First-principles data

Al [Fm-3m, no. 225], substitutional Ta on the Al site at the 1/2⟨110⟩ edge dislocation, Burgers vector 1/2⟨110⟩, line along ⟨112⟩, glide plane (111), one defect per 9.8 Å of line by PBEsol → Ta nearest-neighbour distance in bulk 2.81 Å, Löwdin charge of Ta in the bulk 0.04 e